First-principles data

HSE run on AgInSeTe (Cc) finished: computed band gap = 0.93 eV
HSE run on β-cristobalite-type GeO2 (I-42d), +2.4% uniaxial strain along [001] finished: computed band gap = 5.82 eV; vs experiment: unstrained GeO2 (rutile, P42/mnm): optical gap = 5.35 eV (direct-allowed transition)
r2SCAN0 run on RbCaSbCl6 (P312) finished: computed band gap = 5.36 eV
evGW@r2SCAN run on MgGaAlSeSTe2 (P1), biaxially strained by +1.5% in the (010) plane finished: computed band gap = 3.42 eV
r²SCAN run on WGe5C6 (C222), on the lattice of WSi5C6 finished: computed band gap = 0.00 eV
HSE run on B6AsP3Sb2 (P1) finished: computed band gap = 1.25 eV
HSE run on CsLiSe (P-6m2), cell parameters taken from CsLiS finished: computed band gap = 3.10 eV
HSE run on Rb2CaCd2Te4 (C2/m) finished: computed band gap = 2.18 eV
PBE0+SOC run on Ba2SrIn3Sn3H3 (R3) finished: computed band gap = 1.26 eV
HSE run on AgCuZn2 (P4/mmm) finished: computed band gap = 0.00 eV
HSE run on trigonal silver fulminate (AgNCO), pressurized to 12 GPa finished: computed band gap = 4.24 eV
HSE12 run on Ti2ZrS4Se2 (P3m1), cell parameters taken from Hf2ZrS4Se2 finished: computed band gap = 1.17 eV